Within DFT (PBEsol), a N substitutional on O (site 1 of 2) in CoNaNi$_2$O$_6$ (C2/m) (1 in 30) is found to have a substitution energy E$_{sub}$ of 3.14 eV.

A Ge substitutional on Si in GdMnSi (P4/nmm) (1 in 8) was studied in DFT (PBEsol), where its substitution energy E$_{sub}$ equals 0.16 eV.

The (10-10) surface of Mg5Bi (R32) (6.4 Å film) was studied in r2SCAN+D3(BJ)-ATM, where its work function Φ equals 3.45 eV.

Li$_3$Na$_3$NiO$_6$Zn$_2$ (P31m) was studied in DFT (PBEsol), where its formation energy equals -1.44 eV/atom.